(100) InAl₂As₃ surface (space group Pmn2₁), 12.3 Å thick film
functional: HISS
electron affinity: 3.9 eV

Ru₂CuAl₃ (space group P4/nmm)
functional: DFT-r2SCAN
lattice constant a: 4.239 Å
lattice constant c: 8.760 Å
density: 7.312 g/cm³
mean distance to the nearest neighbour: 2.546 Å
shortest distance between two atoms: 2.534 Å

(100) Zn₃STe₂ surface (space group Imm2), 12.4 Å thick film
functional: BEEF-vdW
remark: doubtful: it includes the strain energy of another functional's geometry
surface energy: 0.3 J/m²

(101) Pt₄Pd₅Ge₄ surface (space group I4/m), 11.1 Å thick film
functional: PET-OMat-S (machine-learned potential)
surface energy: 1.0 J/m²